DFT results

DFT-r2SCAN run on β-Si3N4 (P63/m), Sb on Si's site, net spin 0 μB at charge -1 and 1 μB at charge -2 (remark: it has rearranged away from the named sites; such values missed their lab check) finished: emission FWHM at 0 K for hole capture in charge state -2 = 0.55 eV
CCSD(T)//PBE0-D3(BJ) run on gas-phase reaction InMe2(OSiMe3) → InMe2 + OSiMe3 (remark: not checked against measurements) finished: reaction enthalpy for bond cleavage at 298 K = 421.3 kJ/mol
transition-state theory on rev-vdW-DF2//r²SCAN+rVV10 run on N-MoO2Cl* on AlN(0001) (surface Al terminated by 75% NH2 and 25% NH3), formed by reaction of MoO2Cl2 with N-H* and elimination of HCl, reaction MoO2Cl* + H2 → MoHO2* + HCl, 1.00 nm² cell, gas at 10 Pa (remark: not checked against measurements; the adsorbed by-product has given its proton to another atom; the polar slab has an unscreened field; the precursor's own reaction is doubtful; the reference surface relaxed to a lower form) finished: log10 of the backward rate constant (s⁻¹) at 250 °C = 10.9, activation energy from the local Arrhenius slope for gaseous product desorption at 250 °C = 0.42 eV, log10 k_des (k_des in s⁻¹) for the gaseous product at 250 °C = 12.2
RPBE//rev-vdW-DF2 run on scission of surface-bound Al(CH2CHCH2)(C2H5)2 into surface-bound Al(CH2CHCH2)(C2H5) and C2H5 on the Al/Ni termination of NiAl(110) (remark: the reactant is unbound in this method, so this means little) finished: forward barrier Ea,fwd, referenced to the adsorbed reactant = 0.42 eV
r²SCAN+rVV10 on r²SCAN geometries run on a-SiOₓ, x = 1.5, with a single Mg interstitial, charge 0, mean over cells' lowest sites (remark: not checked against measurements; the glass is a bond-switching model; the glass settled further in some cells) finished: incorporation energy with respect to bulk Mg = 0.76 eV, solution energy relative to a free Mg atom = -1.06 eV
r²SCAN with semicore states run on amorphous In-Ga-Zn oxide (In:Ga:Zn = 2:1:1), In atom (bonded to 5 O at 2.11 to 2.25 Å), defect-free, quenched sample 7 (remark: such values missed their lab check, which had only other elements; a learned potential made the glass) finished: C_Q(¹¹⁵In) = -198 MHz
LC-ωPBE-D3(BJ)/SMD//B3LYP-D4 with no outer waters and a literature proton hydration energy run on H⁺ release from aqueous [Al(C2H6O7P2)(H2O)5]⁺ with elimination of H2O to form dissolved [Al(C2H5O7P2)(H2O)4], ligand, in any protonation state: 1-hydroxyethane-1,1-diphosphonate (remark: the same calculation in ωB97M-V/SMD missed its lab check; the method's mean absolute error on like measurements is 4.1 log units) finished: acid dissociation constant (pKa) at 25 °C = -1.2
DFT-r2SCAN run on zirconium disilicide (Cmcm), Si_Zr-V_Zr pair (remark: not checked against measurements) finished: association energy (positive means attraction) for Zr vacancy and Si on Zr's site = 0.11 eV
DFT-PBEsol run on niobium trialuminide (I4/mmm), paired Al and Nb vacancies, D022 structure (remark: not checked against measurements) finished: association energy (positive means attraction) for Al vacancy and Nb vacancy = 0.24 eV
DFT-r2SCAN run on amorphous indium-zinc oxide (1:2 In:Zn), In atom (with a share of the trapped electrons; neighbours O at 2.18, 2.20, 2.28 and 2.43 Å; nearest metal Zn at 2.93 Å; 1.95 Å from the defect) at an O vacancy (charge 0; the missing O was bonded to 1 In and 3 Zn; nearest metals In at 1.9 Å, Zn at 2.0 Å, Zn at 2.5 Å, Zn at 2.6 Å and Zn at 3.3 Å) (remark: such values missed their lab check, which had only other elements; a learned potential made the glass; the structure isn't a minimum in HSE06; includes a lasting rearrangement of the glass) finished: C_Q(¹¹⁵In) = -263 MHz, quadrupolar asymmetry parameter ηQ = 0.80
PBE0-D3(BJ)//ωB97X-D3(BJ) run on gas-phase dissociative electron attachment e⁻ + HfF3(NMe2) → HfF2(NMe2) + F⁻ (remark: not checked against measurements) finished: thermodynamic threshold energy at 0 K = 3.48 eV
DFT (LDA) run on perovskite-type SrTiO3 in which calcium replaces 4 of the strontium atoms in 8 formula units, one quasi-random cell, (001) film clamped to the lattice of SrVO3, space group Pm, pseudocubic axes a ≤ b, single domain at 0 K and fixed strain (remark: the same calculation in r2SCAN+rVV10 missed its lab check; the perovskite cell's tilts and polarity may come from its cation order; for one orientation of the dopants; the cell is polar, so this may be a frozen ferroelectric's response; omits the quantum motion that keeps real SrTiO3 non-polar) finished: mean static relative permittivity = 93.9, static εr perpendicular to the film surface = 70.3, a-axis static dielectric constant = 104, εb(0) = 107, static relative permittivity along the c axis = 70.3
RPBE//r²SCAN+rVV10 run on H-terminated Si(110) surface, one H atop each top Si atom, after F substitution of 4.8 H nm⁻², 1.25 nm² cell (remark: r2SCAN+rVV10 missed its lab check on level shifts) finished: ΔE_vac vs. the unmodified surface (referenced to the potential deep in the slab) = 0.80 eV
HISS run on missing O atom near the interface of amorphous ZrO2 with amorphous Al2O3, 0.9 Å into the amorphous Al2O3 from interface 1, at a site bonded to 2 Al + 1 Zr (remark: one site in one model; shallow levels aren't counted; includes a wider rearrangement of the stack; a lower structure may be missing) finished: q(EF = E_VBM), a-ZrO2 = 2 e, stable charge q with the Fermi energy at the amorphous ZrO2 conduction-band edge = 0.00 e
r²SCAN+rVV10 run on Hf0.5Zr0.5O2 with the monoclinic P21/c structure, Al acceptors on 6.25% of the cation sublattice, O-site vacancies (1.56%) providing charge compensation, clamped to the polar phase's (001) plane at -3% biaxial strain, in its own lowest orientation, one quasi-random Hf15Zr15Al2O63 cell (remark: not checked against measurements) finished: shortest lattice parameter of the pseudocubic cell = 4.868 angstrom, intermediate axis length of the pseudocubic unit cell = 5.083 angstrom, maximum pseudocubic lattice parameter = 5.388 angstrom
DFT-r2SCAN run on amorphous In-Ga-Zn oxide (In:Ga:Zn = 10:1:1), 11 O atoms (those within 4 Å of the defect) at interstitial H (charge -1; as H on metal; nearest metals In at 1.8 Å, In at 2.0 Å, Ga at 3.2 Å, In at 3.3 Å and Zn at 3.5 Å) (remark: not checked against measurements; a learned potential made the glass; usually not the lowest form at this charge; without the cell's charged background, about 0.2 eV higher per unit of positive charge) finished: mean initial-state ΔEB(O 1s) relative to the same atoms with no defect = -0.17 eV
HSE06 on r²SCAN+rVV10 geometries run on non-polar Pbcn phase of HfO2 with 18.8% of the cations replaced by Fe and 4.69% of the O sites vacant for charge compensation, stress-free, one quasi-random Hf26Fe6O61 cell (remark: not checked against measurements) finished: shift of the highest occupied level from its position in the polar Pca2_1 phase, using anion alignment = -0.04 eV, conduction band minimum relative to that of the polar Pca21 phase (aligned at the anions) = 0.24 eV
DFT-r2SCAN run on amorphous In2O3, O atom (bonded to 4 In; 2.63 Å from the defect) at an O vacancy holding two H (charge +2; as one H on metal and a hydroxyl; the missing O was bonded to 4 In; nearest metals In at 2.0 Å, In at 2.3 Å, In at 2.4 Å, In at 3.0 Å and In at 3.7 Å) (remark: not checked against measurements; a learned potential made the glass; without the cell's charged background, about 0.2 eV higher per unit of positive charge; with the core hole its sign may differ) finished: O 1s binding energy shift in the initial-state approximation, relative to the O mean in the pristine film = 0.48 eV, initial-state chemical shift of the O 1s XPS binding energy from the same atom's defect-free value = -0.04 eV
CCSD(T)//ωB97X-D3(BJ) run on gas-phase ion-pair formation e⁻ + BuPO3H2 → CH3CH2CH2CH2P(O)OH⁺ + OH⁻ + e⁻, parent molecule: butylphosphonic acid (remark: not checked against measurements) finished: thermodynamic threshold energy at 0 K = 10.49 eV
r²SCAN+rVV10 run on Si0.5Ge0.5(100)(2×1) with two H per dimer (one on each atom), etch step (*Ge)2(*GeH)SiF + HF(g) → (*Ge)(*GeH)SiF2 + *GeH (HF breaking the Si-Ge back bond), at the Si that starts bonded to F at 1.61, Ge at 2.38, Ge at 2.39 and Ge at 2.45 Å, whose 2.39 Å bond breaks, 1.22 nm² cell (remark: one random arrangement of the alloy) finished: dipole change Δμ per cell along the outward surface normal (TS minus starting surface) = -0.02 e Å, Hirshfeld (stockholder) charge of the reacting germanium atom in the activated complex = -0.05 e, Hirshfeld (stockholder) charge of the reacting silicon atom in the activated complex = 0.25 e, Hirshfeld (stockholder) charge of the reacting fluorine atom in the activated complex = -0.09 e, Hirshfeld (stockholder) charge of the reacting hydrogen atom in the activated complex = 0.09 e, change in outward dipole moment per cell from the initial surface to the adsorbed products = -0.10 e Å
harmonic transition-state theory on r²SCAN+rVV10//rev-vdW-DF2 run on reaction Mo(HN(CH3)2)N* → MoN* + HN(CH3)2* on Mo/N-terminated β-Mo2N(001) (remark: the same calculation in rev-vdW-DF2 missed its lab check on barriers) finished: log10 kb (s⁻¹ per site, unit coverages) at 300 °C = 7.1
HSE06-D3//r²SCAN+rVV10 run on O3 adsorbed on monolayer WS2 (freestanding), coverage 0.72 per nm², intact (remark: not checked against measurements) finished: E_ads (negative for stable adsorption) = -0.19 eV
ωB97X-D3(BJ) run on gas-phase reaction Al(CH3)3 + Si(OCH3)(OSiH3)3 → Al(OSi(OSiH3)3)(CH3)2 + C2H6, second reactant: a molecular model of a methoxy group; surface modeled: silica (remark: the new group bends back onto the metal, which a surface may not allow) finished: reaction entropy ΔSr (298 K, 1 bar) = -63.8 J/(mol K), ΔZPE_rxn = 10.4 kJ/mol
LAK on r²SCAN geometries run on InGaZnO4 (amorphous, quench rate = 3 K/ps), O atom (bonded to 1 In, 1 Ga and 2 Zn at 1.92 to 2.17 Å), defect-free, quenched sample 1 (remark: such values missed their lab check; a learned potential made the glass) finished: electric quadrupole coupling constant C_Q of the O-17 nucleus = 1.69 MHz